Relaxed structures from a DFT study of an O vacancy holding one H in amorphous In-Ga-Sn oxide (In:Ga:Sn = 4:1:1)

They can include metastable forms and reference structures, such as a clean host or a free molecule. Learned potentials proposed many of the starting structures, and made any amorphous part.

A periodic cell (Ga10HIn40O94Sn10, charge +1), relaxed in r2SCAN:
155
Lattice="12.5766 0 0 0 12.5766 0 0 0 12.5766" pbc="T T T"
O 3.458 4.069 0.162
Ga 5.208 7.174 0.432
Sn 1.112 0.443 0.673
O 0.877 2.684 0.724
In 10.162 5.403 0.806
O 8.791 7.298 0.897
O 10.813 9.939 0.862
O 10.383 3.326 1.152
O 7.432 4.556 1.205
Ga 0.847 7.078 1.172
O 6.333 8.433 1.24
O 2.979 0.745 1.295
O 11.676 0.7 1.325
O 8.337 1.414 1.327
O 5.398 1.869 1.264
O 11.559 6.839 1.303
In 2.192 9.836 1.286
In 5.336 3.962 1.47
Sn 1.893 4.293 1.518
O 5.403 11.377 1.476
H 7.844 10.408 1.826
Sn 7.544 12.138 1.915
O 5.258 6.088 1.967
In 10.33 8.316 2.046
O 2.286 6.192 2.051
O 1.079 11.434 2.092
In 7.453 6.513 2.311
Ga 5.481 9.715 2.295
In 11.394 11.317 2.251
O 0.86 8.534 2.359
In 11.888 2.525 2.489
O 3.72 9.041 2.494
In 8.589 3.205 2.566
In 4.493 0.564 2.736
O 3.432 3.611 2.661
O 9.315 5.27 2.842
O 0.299 4.395 2.96
O 9.266 11.813 3.204
O 6.503 0.319 3.488
In 3.674 6.619 3.531
O 8.808 8.081 3.473
O 0.904 1.625 3.562
O 11.089 9.51 3.667
O 6.866 3.263 3.817
O 10.135 2.255 3.861
O 5.83 9.76 4.078
In 1.296 12.12 4.143
O 11.793 12.097 4.122
O 3.446 11.924 4.167
O 7.045 6.428 4.394
In 0.289 8.49 4.357
Ga 3.516 3.477 4.49
In 9.156 9.941 4.507
In 9.428 6.315 4.622
In 3.739 9.836 4.624
Sn 10.111 0.365 4.747
O 4.563 4.992 4.716
O 11.543 6.708 4.745
O 4.255 1.812 4.784
O 1.822 6.649 4.803
Sn 0.356 5.236 4.869
O 1.628 10.04 4.968
Sn 6.533 4.677 5.24
O 4.243 7.806 5.154
In 6.488 1.515 5.266
O 1.903 3.871 5.331
In 0.537 2.309 5.484
In 6.262 8.123 5.537
O 11.563 3.898 5.756
O 8.718 4.483 5.758
O 8.624 1.403 5.902
O 7.793 9.422 5.913
Ga 9.849 2.96 6.036
O 9.604 11.421 5.981
O 1.451 0.465 6.137
In 3.658 0.22 6.242
O 11.305 1.327 6.182
O 9.268 7.141 6.493
O 0.223 8.455 6.492
O 6.151 3.214 6.552
O 5.712 0.239 6.801
O 3.446 10.696 6.752
In 2.535 6.346 6.861
O 0.46 5.684 7.036
O 6.463 5.795 7.026
In 11.329 7.23 7.104
Sn 1.609 9.72 7.155
O 0.059 10.977 7.378
Sn 12.498 0.45 7.642
O 3.534 4.649 7.563
O 2.889 8.223 7.563
In 8.678 12.452 7.597
In 8.554 5.522 7.723
O 0.633 2.512 7.802
O 6.104 8.569 7.769
In 8.315 8.943 7.828
O 9.884 3.126 8.008
In 11.859 4.183 8.14
Sn 5.533 4.345 8.187
O 10.417 8.854 8.206
O 3.195 0.761 8.303
In 4.46 9.732 8.32
In 2.742 2.831 8.407
Ga 11.109 10.517 8.393
O 10.672 12.382 8.414
O 10.541 5.857 8.51
O 8.339 10.79 8.842
In 5.436 0.739 8.904
O 7.61 1.128 8.881
O 4.832 2.726 9.036
O 8.106 7.206 9.125
O 7.519 4.253 9.155
Ga 8.547 2.663 9.275
O 2.099 9.982 9.378
O 0.589 0.176 9.463
O 4.654 11.406 9.615
O 5.108 5.593 9.728
In 6.096 7.413 9.661
O 4.499 8.601 10.048
In 2.483 12.017 9.993
O 12.386 4.498 10.144
O 2.021 6.741 10.121
In 9.917 7.113 10.22
O 11.493 10.53 10.159
O 2.454 3.562 10.315
Ga 11.764 12.329 10.736
Ga 0.435 6.076 10.835
O 11.844 7.477 10.801
Sn 2.714 8.571 10.879
In 8.613 10.894 10.938
In 3.44 5.296 10.957
O 11.644 1.645 11.094
In 0.689 2.843 11.114
O 5.155 0.75 11.182
O 8.565 2.589 11.162
O 9.33 8.863 11.319
O 6.831 9.678 11.328
O 2.11 1.041 11.426
O 9.426 5.453 11.436
In 7.489 4.717 11.472
O 10.011 12.274 11.528
O 6.635 6.817 11.743
O 5.867 3.526 11.849
In 11.876 9.385 11.768
In 5.337 11.156 11.772
O 0.42 11.564 12.022
In 6.859 1.643 12.149
O 3.66 7.117 12.15
O 3.338 10.251 12.062
In 3.818 1.989 12.238
Ga 7.763 8.341 12.281
O 7.322 12.137 12.33
O 1.221 8.542 12.359
In 10.058 1.585 12.458
O 0.92 5.512 12.569

A periodic cell (Ga10HIn40O94Sn10, charge +1), relaxed in HSE06:
155
Lattice="12.5766 0 0 0 12.5766 0 0 0 12.5766" pbc="T T T"
O 0.918 5.523 0.012
O 3.446 4.046 0.142
Ga 5.212 7.176 0.425
Sn 1.105 0.443 0.673
O 0.891 2.687 0.724
In 10.163 5.405 0.829
O 8.764 7.308 0.906
O 10.839 9.931 0.862
O 10.387 3.33 1.149
O 7.424 4.555 1.23
Ga 0.843 7.079 1.191
O 6.314 8.442 1.234
O 2.961 0.741 1.317
O 11.687 0.701 1.325
O 8.34 1.432 1.329
O 5.379 1.888 1.27
O 11.549 6.843 1.319
In 2.184 9.845 1.283
In 5.324 3.978 1.436
Sn 1.893 4.299 1.515
O 5.413 11.41 1.473
H 7.826 10.438 1.833
Sn 7.542 12.165 1.915
O 5.261 6.087 1.956
In 10.309 8.321 2.031
O 2.289 6.189 2.064
O 1.072 11.434 2.088
In 11.391 11.321 2.246
In 7.452 6.501 2.32
Ga 5.484 9.742 2.28
O 0.877 8.526 2.373
In 11.888 2.524 2.484
O 3.717 9.119 2.48
In 8.595 3.204 2.574
In 4.494 0.562 2.745
O 3.431 3.645 2.656
O 9.312 5.27 2.849
O 0.31 4.382 2.958
O 9.271 11.82 3.197
O 6.503 0.343 3.48
O 8.819 8.078 3.476
O 0.871 1.613 3.575
In 3.671 6.558 3.558
O 11.08 9.503 3.651
O 10.147 2.237 3.838
O 6.915 3.257 3.861
O 5.83 9.792 4.066
In 1.282 12.121 4.136
O 11.784 12.075 4.122
O 3.426 11.927 4.169
O 7.046 6.426 4.401
In 0.266 8.485 4.35
Ga 3.516 3.464 4.482
In 9.166 9.948 4.497
In 9.44 6.32 4.619
In 3.731 9.836 4.586
Sn 10.117 0.371 4.739
O 4.584 4.963 4.714
O 11.56 6.686 4.726
O 4.253 1.802 4.764
O 1.835 6.599 4.838
Sn 0.355 5.215 4.867
O 1.625 10.022 4.961
O 4.264 7.823 5.086
In 6.494 1.522 5.269
O 1.896 3.845 5.32
Sn 6.55 4.678 5.251
In 0.525 2.3 5.489
In 6.261 8.158 5.5
O 11.568 3.879 5.744
O 8.726 4.489 5.781
O 8.641 1.413 5.901
O 7.83 9.378 5.903
O 9.571 11.441 5.954
O 1.446 0.459 6.132
Ga 9.849 2.962 6.059
In 3.651 0.206 6.229
O 11.313 1.305 6.186
O 6.143 3.217 6.547
O 9.301 7.118 6.488
O 0.205 8.449 6.478
O 3.448 10.676 6.744
O 5.687 0.261 6.787
In 2.486 6.313 6.902
O 0.428 5.669 7.05
O 6.463 5.775 7.042
In 11.324 7.226 7.117
Sn 1.622 9.696 7.108
O 0.107 10.961 7.405
O 2.872 8.199 7.537
Sn 12.513 0.438 7.636
O 3.522 4.633 7.564
In 8.719 12.456 7.605
In 8.551 5.541 7.724
O 0.625 2.506 7.806
O 6.092 8.587 7.75
In 8.305 8.971 7.837
O 9.901 3.115 8.023
In 11.852 4.177 8.168
Sn 5.527 4.329 8.179
O 10.41 8.869 8.185
O 3.188 0.765 8.284
In 4.444 9.736 8.332
In 2.737 2.824 8.411
Ga 11.157 10.497 8.407
O 10.7 12.349 8.392
O 10.531 5.863 8.531
O 7.615 1.137 8.845
O 8.326 10.808 8.848
In 5.439 0.74 8.887
O 4.829 2.716 9.024
O 8.1 7.228 9.114
O 7.522 4.261 9.152
Ga 8.537 2.671 9.273
O 2.149 9.976 9.387
O 0.589 0.17 9.459
In 6.081 7.378 9.609
O 4.654 11.425 9.609
O 5.087 5.577 9.708
O 4.511 8.579 10.032
In 2.487 12.025 9.959
O 2.013 6.753 10.144
O 12.382 4.504 10.164
In 9.899 7.114 10.238
O 11.516 10.521 10.173
O 2.423 3.583 10.291
Ga 11.776 12.326 10.748
O 11.821 7.474 10.832
In 3.43 5.291 10.947
Ga 0.428 6.085 10.854
Sn 2.739 8.573 10.892
In 8.605 10.902 10.943
O 11.666 1.638 11.124
In 0.692 2.851 11.127
O 5.156 0.761 11.196
O 8.562 2.582 11.157
O 9.295 8.862 11.31
O 2.116 1.028 11.43
O 6.831 9.734 11.37
In 7.501 4.726 11.488
O 9.418 5.469 11.468
O 10.009 12.284 11.503
O 6.627 6.83 11.719
In 11.903 9.384 11.775
In 5.337 11.184 11.783
O 5.893 3.545 11.859
O 0.42 11.569 12.036
O 3.672 7.1 12.134
O 3.366 10.224 12.078
In 6.853 1.66 12.159
In 3.805 1.952 12.277
Ga 7.737 8.35 12.278
O 7.332 12.175 12.346
In 10.055 1.589 12.449
O 1.233 8.546 12.364

A periodic cell (Ga10In40O95Sn10), relaxed in r2SCAN:
155
Lattice="12.5766 0 0 0 12.5766 0 0 0 12.5766" pbc="T T T"
O 0.856 5.508 0.014
O 3.456 4.071 0.148
Ga 5.179 7.157 0.459
Sn 1.137 0.416 0.654
O 0.906 2.687 0.713
In 10.176 5.428 0.802
O 8.776 7.271 0.842
O 10.828 9.986 0.785
O 10.427 3.353 1.123
O 7.423 4.58 1.19
Ga 0.812 7.089 1.202
O 6.324 8.38 1.229
O 2.993 0.737 1.273
O 11.729 0.708 1.283
O 8.314 1.548 1.28
O 5.393 1.856 1.271
O 11.533 6.888 1.335
In 2.308 9.777 1.389
In 5.342 3.946 1.494
Sn 1.896 4.308 1.509
O 5.348 11.348 1.54
O 5.238 6.058 1.979
O 2.28 6.206 2.024
In 10.232 8.383 1.951
Sn 7.607 12.237 1.955
O 1.107 11.407 2.062
In 11.375 11.341 2.233
In 7.457 6.517 2.312
O 0.872 8.547 2.398
Ga 5.812 9.754 2.436
O 7.706 10.287 2.437
In 11.907 2.537 2.456
In 8.599 3.244 2.572
O 3.422 3.592 2.647
O 3.832 8.931 2.571
In 4.502 0.508 2.72
O 9.327 5.244 2.834
O 9.423 12.141 2.94
O 0.309 4.398 2.957
O 8.811 7.938 3.433
O 6.513 0.345 3.517
O 0.898 1.62 3.549
In 3.674 6.681 3.496
O 10.923 9.575 3.587
O 6.833 3.278 3.784
O 10.162 2.321 3.863
In 1.294 12.122 4.117
O 11.8 12.066 4.149
O 3.437 11.902 4.169
In 0.122 8.57 4.322
O 5.75 9.679 4.277
In 8.805 9.955 4.258
O 6.994 6.421 4.389
Ga 3.505 3.471 4.474
In 9.438 6.3 4.622
In 3.699 9.779 4.626
Sn 10.103 0.393 4.682
O 4.535 4.992 4.71
O 11.542 6.713 4.715
O 4.241 1.806 4.799
O 1.818 6.648 4.754
Sn 0.363 5.257 4.865
O 1.594 10.03 4.948
Sn 6.512 4.679 5.221
In 6.473 1.533 5.271
O 1.898 3.863 5.325
O 4.153 7.706 5.295
In 0.525 2.316 5.466
O 8.693 4.476 5.734
In 6.189 8.012 5.67
O 9.316 11.448 5.727
O 11.563 3.923 5.771
O 8.614 1.448 5.873
O 7.827 9.22 5.891
Ga 9.848 2.974 6.007
O 1.429 0.457 6.122
O 11.289 1.335 6.145
In 3.648 0.2 6.233
O 0.141 8.498 6.435
O 6.148 3.224 6.547
O 9.317 7.062 6.522
In 2.65 6.376 6.729
O 5.712 0.226 6.804
O 3.404 10.682 6.767
O 0.493 5.71 7.016
O 6.452 5.813 7.015
In 11.353 7.197 7.119
Sn 1.574 9.697 7.114
O 0.059 10.958 7.415
O 3.546 4.656 7.543
In 8.591 12.408 7.495
Sn 12.467 0.438 7.599
O 2.808 8.216 7.632
In 8.581 5.48 7.732
O 0.624 2.51 7.779
O 6.076 8.592 7.819
In 8.34 8.901 7.815
O 9.866 3.157 7.99
In 11.883 4.198 8.127
Sn 5.53 4.341 8.181
O 10.434 8.817 8.242
O 10.61 12.329 8.249
O 3.171 0.762 8.285
In 2.735 2.841 8.376
In 4.402 9.731 8.359
Ga 11.087 10.498 8.404
O 10.566 5.852 8.556
O 7.601 1.1 8.847
O 8.346 10.767 8.805
In 5.419 0.717 8.914
O 4.825 2.71 9.02
O 7.498 4.235 9.134
O 8.101 7.18 9.116
Ga 8.53 2.64 9.242
O 0.524 0.184 9.436
O 2.057 9.975 9.455
O 4.595 11.414 9.639
O 5.098 5.587 9.716
In 6.091 7.407 9.664
In 2.432 12.023 9.967
O 12.41 4.511 10.135
O 4.487 8.585 10.07
O 2.008 6.747 10.16
In 9.914 7.135 10.236
O 11.363 10.57 10.186
O 2.466 3.553 10.296
Ga 11.729 12.368 10.738
O 11.843 7.519 10.832
In 3.433 5.296 10.943
Ga 0.415 6.095 10.853
Sn 2.715 8.566 10.922
In 8.633 10.878 10.925
O 11.643 1.682 11.076
O 8.55 2.594 11.126
In 0.7 2.868 11.124
O 5.202 0.719 11.21
O 9.248 8.854 11.308
O 6.803 9.73 11.338
O 2.122 1.038 11.405
O 9.435 5.44 11.423
In 7.486 4.72 11.48
O 9.955 12.36 11.469
O 6.601 6.81 11.727
O 5.864 3.511 11.849
In 11.996 9.454 11.758
In 5.315 11.149 11.873
O 0.424 11.573 11.957
O 3.358 10.209 12.135
In 6.875 1.643 12.164
In 3.837 1.992 12.228
O 3.646 7.092 12.162
Ga 7.698 8.349 12.289
In 10.056 1.646 12.439
O 1.247 8.542 12.415
O 7.366 12.11 12.469

A periodic cell (Ga10HIn40O94Sn10, charge -1), relaxed in r2SCAN:
155
Lattice="12.5766 0 0 0 12.5766 0 0 0 12.5766" pbc="T T T"
O 3.468 4.135 0.174
Sn 1.13 0.528 0.679
O 0.845 2.743 0.71
H 8.364 9.691 0.741
In 10.233 5.392 0.834
O 11.028 9.916 0.844
O 8.879 7.138 0.89
Ga 4.622 7.49 0.965
O 10.391 3.299 1.134
Ga 0.849 7.149 1.139
In 2.147 9.925 1.092
O 5.404 1.901 1.236
O 11.697 0.697 1.335
O 2.958 0.925 1.333
O 8.338 1.418 1.261
O 7.362 4.573 1.25
O 11.583 6.902 1.307
O 6.294 8.346 1.282
O 5.12 11.343 1.278
In 5.307 3.996 1.443
Sn 1.869 4.343 1.495
O 2.301 6.249 2.014
In 10.241 8.378 1.951
O 3.812 8.886 2.007
Sn 7.655 12.105 2.021
O 5.138 6.088 2.083
O 1.153 11.486 2.072
In 7.373 6.539 2.22
Ga 5.534 9.813 2.194
In 11.473 11.303 2.249
O 0.974 8.6 2.327
In 11.87 2.538 2.485
In 8.575 3.188 2.532
In 4.54 0.503 2.641
O 3.399 3.74 2.707
O 9.359 5.189 2.844
O 0.289 4.422 2.952
O 9.379 11.732 3.258
O 8.787 8.105 3.436
O 6.472 0.354 3.54
O 0.894 1.65 3.559
O 11.123 9.463 3.631
In 3.614 6.421 3.657
O 6.881 3.233 3.828
O 10.141 2.206 3.855
O 5.748 9.805 3.989
O 3.476 11.919 4.12
In 1.354 12.145 4.124
O 11.867 12.052 4.142
O 7.047 6.405 4.331
In 0.32 8.473 4.306
Ga 3.488 3.436 4.519
In 9.421 6.324 4.543
In 9.251 9.896 4.553
O 11.546 6.707 4.728
In 3.752 9.856 4.652
Sn 10.184 0.328 4.78
O 4.221 1.807 4.84
O 4.561 4.918 4.83
O 1.806 6.62 4.839
Sn 0.326 5.223 4.874
O 1.652 10.029 4.927
O 4.271 7.83 5.032
Sn 6.563 4.657 5.221
In 6.473 1.515 5.298
O 1.88 3.879 5.352
In 0.54 2.302 5.49
In 6.276 8.091 5.509
O 11.551 3.876 5.743
O 8.727 4.488 5.747
O 7.758 9.461 5.847
O 8.653 1.377 5.898
Ga 9.826 2.952 6.023
O 9.668 11.4 6.035
O 1.485 0.478 6.129
O 11.346 1.304 6.196
In 3.663 0.245 6.268
O 9.262 7.177 6.403
O 0.243 8.439 6.458
O 6.195 3.23 6.582
O 3.447 10.716 6.709
O 5.71 0.232 6.823
O 6.455 5.834 6.945
O 0.41 5.676 7.049
In 2.442 6.337 6.983
In 11.303 7.256 7.081
Sn 1.596 9.736 7.135
O 0.051 11.009 7.309
O 2.915 8.245 7.43
O 3.521 4.686 7.62
In 8.727 12.497 7.622
Sn 12.55 0.458 7.668
In 8.517 5.59 7.664
O 6.136 8.593 7.725
O 0.647 2.517 7.813
In 8.309 8.986 7.782
O 9.898 3.068 7.99
In 11.814 4.154 8.124
O 10.419 8.926 8.066
Sn 5.556 4.424 8.193
In 4.497 9.735 8.238
O 3.209 0.787 8.324
In 2.772 2.844 8.444
O 10.504 5.836 8.444
Ga 11.107 10.559 8.363
O 10.716 12.426 8.455
O 7.596 1.171 8.836
O 8.418 10.809 8.822
In 5.424 0.774 8.91
O 4.861 2.79 9.03
O 8.129 7.246 9.039
O 7.548 4.297 9.119
Ga 8.533 2.696 9.265
O 2.038 9.962 9.265
O 0.654 0.176 9.476
O 4.653 11.396 9.55
O 5.206 5.697 9.722
In 6.201 7.604 9.896
O 4.397 8.548 9.893
O 2.036 6.689 10.039
O 12.394 4.446 10.106
O 11.681 10.509 10.088
In 2.479 11.937 10.12
In 9.837 6.956 10.244
O 2.489 3.62 10.342
O 11.83 7.356 10.643
Ga 0.467 6.013 10.789
Sn 2.647 8.555 10.755
Ga 11.829 12.286 10.76
In 3.564 5.336 10.937
In 8.608 10.841 10.933
O 5.083 0.792 11.126
O 11.666 1.609 11.097
O 8.562 2.551 11.136
In 0.709 2.819 11.078
O 6.78 9.51 11.103
O 9.48 8.819 11.218
O 2.126 1.119 11.426
O 9.53 5.277 11.436
In 7.484 4.786 11.5
In 11.694 9.21 11.626
In 5.362 11.122 11.632
O 10.085 12.179 11.552
O 6.944 6.833 11.692
O 5.878 3.534 11.822
O 3.226 10.349 11.814
O 0.569 11.628 12.009
O 7.256 12.097 11.973
In 6.846 1.601 12.108
O 3.7 7.18 12.055
In 3.834 2.065 12.198
O 1.171 8.539 12.255
In 10.051 1.548 12.417
Ga 7.822 8.437 12.409
O 0.907 5.547 12.555

A periodic cell (Ga10HIn40O94Sn10, charge -1), relaxed in HSE06:
155
Lattice="12.5766 0 0 0 12.5766 0 0 0 12.5766" pbc="T T T"
O 0.887 5.535 0
O 3.452 4.099 0.136
Sn 1.127 0.533 0.703
O 0.855 2.735 0.714
H 8.372 9.7 0.731
O 11.055 9.911 0.849
In 10.223 5.397 0.857
O 8.861 7.141 0.906
Ga 4.616 7.492 0.957
O 10.4 3.299 1.123
In 2.126 9.892 1.116
O 8.339 1.442 1.243
O 5.397 1.917 1.244
Ga 0.833 7.132 1.156
O 11.714 0.68 1.325
O 7.355 4.599 1.298
O 11.564 6.908 1.307
O 6.286 8.348 1.278
O 5.111 11.343 1.258
O 2.955 0.884 1.363
In 5.301 4.016 1.405
Sn 1.869 4.338 1.484
In 10.231 8.386 1.945
O 2.293 6.232 2.022
O 3.804 8.879 1.981
Sn 7.662 12.12 2.038
O 5.125 6.092 2.071
O 1.134 11.465 2.06
In 7.36 6.562 2.235
Ga 5.511 9.818 2.183
In 11.455 11.303 2.261
O 0.974 8.571 2.353
In 11.866 2.53 2.476
In 8.586 3.185 2.535
In 4.555 0.504 2.664
O 3.397 3.734 2.673
O 9.392 5.166 2.855
O 0.304 4.398 2.954
O 9.385 11.729 3.276
O 8.805 8.097 3.436
O 6.479 0.366 3.552
O 0.863 1.619 3.552
O 11.111 9.455 3.637
In 3.618 6.412 3.655
O 10.155 2.168 3.825
O 6.945 3.209 3.871
O 5.725 9.814 3.975
O 3.459 11.91 4.124
O 11.861 12.024 4.15
In 1.343 12.124 4.119
O 7.056 6.398 4.328
In 0.304 8.473 4.317
Ga 3.495 3.426 4.482
In 9.448 6.32 4.529
In 9.241 9.892 4.558
O 11.58 6.687 4.71
In 3.769 9.86 4.689
Sn 10.193 0.324 4.79
O 4.239 1.798 4.775
O 4.587 4.896 4.776
Sn 0.339 5.199 4.87
O 1.827 6.575 4.853
O 1.667 10.002 4.938
O 4.286 7.826 5.015
Sn 6.579 4.653 5.209
In 6.493 1.519 5.311
O 1.884 3.837 5.328
In 0.528 2.281 5.477
In 6.262 8.042 5.568
O 11.558 3.855 5.724
O 8.732 4.492 5.762
O 7.77 9.381 5.846
O 8.678 1.39 5.905
Ga 9.828 2.959 6.045
O 9.622 11.411 6.028
O 1.47 0.462 6.105
In 3.672 0.257 6.223
O 11.357 1.278 6.204
O 9.315 7.153 6.383
O 0.255 8.42 6.463
O 6.176 3.258 6.576
O 3.444 10.718 6.729
O 5.708 0.25 6.814
O 6.46 5.864 6.916
O 0.406 5.655 7.045
In 2.423 6.349 6.974
In 11.312 7.252 7.089
Sn 1.607 9.72 7.134
O 0.088 10.995 7.338
O 2.918 8.242 7.428
O 3.536 4.725 7.587
In 8.526 5.618 7.646
In 8.764 12.522 7.647
Sn 0.015 0.452 7.663
O 0.635 2.513 7.804
O 6.121 8.658 7.759
In 8.31 9.031 7.797
O 9.91 3.07 7.998
O 10.423 8.947 8.035
In 11.816 4.147 8.139
O 3.254 0.915 8.175
Sn 5.563 4.456 8.178
In 4.467 9.779 8.293
In 2.782 2.9 8.4
O 10.508 5.841 8.45
Ga 11.144 10.551 8.383
O 10.757 12.415 8.454
O 7.58 1.196 8.796
O 8.438 10.834 8.835
In 5.357 0.826 8.894
O 8.135 7.277 9.014
O 4.872 2.858 9.059
O 7.556 4.332 9.085
Ga 8.508 2.717 9.246
O 2.009 9.897 9.302
O 0.683 0.168 9.473
O 4.538 11.452 9.597
O 5.193 5.729 9.695
In 6.198 7.625 9.878
O 4.391 8.561 9.917
O 12.362 4.43 10.127
O 2.02 6.67 10.066
O 11.696 10.505 10.115
In 9.82 6.95 10.244
O 2.431 3.669 10.275
In 2.344 11.799 10.32
O 11.809 7.332 10.665
Ga 11.819 12.3 10.75
Ga 0.452 5.99 10.807
Sn 2.644 8.508 10.777
In 3.572 5.308 10.91
In 8.602 10.852 10.941
O 5.096 0.846 11.126
O 11.683 1.605 11.111
O 8.56 2.555 11.114
In 0.724 2.811 11.076
O 6.773 9.531 11.104
O 9.477 8.819 11.211
O 2.127 1.135 11.457
In 7.501 4.813 11.528
O 9.523 5.297 11.463
O 10.087 12.191 11.546
In 11.673 9.18 11.626
In 5.37 11.157 11.626
O 6.968 6.853 11.651
O 3.2 10.312 11.843
O 5.921 3.575 11.85
O 7.248 12.128 11.9
O 3.707 7.143 12.048
O 0.631 11.657 11.967
In 6.851 1.62 12.1
In 3.829 2.013 12.264
O 1.161 8.518 12.271
In 10.044 1.565 12.395
Ga 7.813 8.442 12.402

A periodic cell (Ga10HIn40O94Sn10, charge +1), relaxed in r2SCAN:
155
Lattice="12.5766 0 0 0 12.5766 0 0 0 12.5766" pbc="T T T"
H 7.571 11.827 0.022
O 3.436 4.097 0.21
Ga 5.209 7.19 0.436
Sn 1.068 0.431 0.659
O 0.827 2.714 0.738
In 10.162 5.388 0.826
O 8.794 7.29 0.925
O 10.806 9.924 0.879
Ga 0.847 7.083 1.149
O 10.362 3.312 1.173
O 7.405 4.556 1.219
O 6.354 8.45 1.238
In 2.192 9.836 1.233
O 11.663 0.686 1.346
O 2.905 0.84 1.317
O 8.274 1.425 1.303
O 5.356 1.884 1.256
O 11.564 6.822 1.301
O 5.185 11.331 1.286
In 5.302 3.973 1.498
Sn 1.866 4.293 1.553
O 5.245 6.112 1.974
O 2.26 6.197 2.062
In 10.353 8.299 2.067
O 1.1 11.434 2.076
Ga 5.437 9.756 2.205
Sn 7.657 12.134 2.223
In 7.445 6.503 2.314
O 0.855 8.547 2.327
In 11.438 11.286 2.264
O 3.7 9.023 2.448
In 11.866 2.518 2.509
In 4.494 0.492 2.634
In 8.559 3.201 2.574
O 3.417 3.65 2.71
O 9.305 5.257 2.851
O 0.268 4.403 2.979
O 9.321 11.736 3.383
In 3.663 6.642 3.526
O 8.849 8.094 3.508
O 6.427 0.373 3.596
O 0.888 1.655 3.591
O 11.161 9.489 3.68
O 6.838 3.295 3.832
O 10.115 2.221 3.885
O 5.826 9.846 3.984
O 3.458 11.97 4.149
O 11.834 12.091 4.129
In 1.325 12.159 4.135
In 0.358 8.473 4.349
O 7.043 6.455 4.393
Ga 3.504 3.508 4.539
In 9.427 6.304 4.626
In 3.74 9.883 4.579
In 9.313 9.88 4.636
Sn 10.183 0.344 4.84
O 4.544 5.035 4.755
O 1.816 6.668 4.814
O 11.534 6.717 4.762
O 4.208 1.868 4.926
Sn 0.341 5.246 4.879
O 1.641 10.064 4.955
O 4.267 7.874 5.099
In 6.428 1.55 5.338
Sn 6.514 4.711 5.254
O 1.88 3.913 5.36
In 6.279 8.206 5.443
In 0.55 2.328 5.516
O 11.547 3.903 5.777
O 8.711 4.496 5.758
O 8.63 1.371 5.922
O 7.774 9.513 5.891
Ga 9.825 2.966 6.038
O 9.75 11.385 6.107
O 1.452 0.481 6.157
O 11.33 1.345 6.227
In 3.64 0.25 6.286
O 9.242 7.165 6.486
O 0.241 8.463 6.486
O 6.183 3.249 6.588
O 3.442 10.716 6.737
O 5.69 0.241 6.857
In 2.506 6.344 6.9
O 0.439 5.699 7.049
O 6.458 5.807 7.042
In 11.329 7.247 7.096
Sn 1.611 9.737 7.152
O 0.051 10.999 7.369
O 2.91 8.233 7.535
O 3.509 4.651 7.595
In 8.675 12.481 7.614
Sn 12.517 0.464 7.683
In 8.536 5.524 7.727
O 6.117 8.557 7.738
O 0.632 2.519 7.847
In 8.312 8.9 7.777
O 9.85 3.145 8.012
In 11.835 4.183 8.134
O 10.417 8.877 8.144
Sn 5.519 4.375 8.208
In 4.486 9.729 8.26
Ga 11.073 10.556 8.328
O 3.161 0.761 8.363
In 2.737 2.834 8.46
O 10.526 5.864 8.492
O 10.669 12.44 8.47
O 8.337 10.763 8.755
In 5.416 0.756 8.943
O 7.589 1.15 8.877
O 4.825 2.75 9.045
O 8.109 7.21 9.135
O 7.502 4.277 9.181
Ga 8.516 2.678 9.291
O 2.031 9.963 9.335
O 0.562 0.116 9.502
O 4.643 11.395 9.578
O 5.084 5.638 9.731
In 6.104 7.448 9.684
O 4.5 8.652 10.035
In 2.459 11.977 10.037
O 12.391 4.507 10.128
O 2.034 6.718 10.091
In 9.926 7.066 10.226
O 11.285 10.53 10.156
O 2.47 3.521 10.398
Ga 11.692 12.331 10.735
Ga 0.439 6.085 10.823
O 11.86 7.494 10.751
Sn 2.684 8.562 10.816
In 8.77 10.783 10.774
In 3.447 5.295 10.992
O 11.595 1.65 11.099
In 0.639 2.859 11.14
O 5.051 0.784 11.184
O 8.511 2.601 11.18
O 9.364 8.798 11.338
O 6.874 9.639 11.311
O 2.027 1.025 11.446
In 7.475 4.717 11.49
O 9.429 5.431 11.456
In 5.274 11.079 11.648
O 9.972 12.256 11.596
O 7.265 12.177 11.737
O 6.635 6.806 11.757
In 11.869 9.403 11.753
O 5.816 3.572 11.857
O 3.214 10.31 11.928
O 0.342 11.525 12.018
O 3.666 7.157 12.136
In 6.774 1.675 12.17
In 3.733 2.03 12.218
Ga 7.776 8.322 12.291
O 1.208 8.529 12.325
In 10.006 1.589 12.466
O 0.93 5.523 12.549
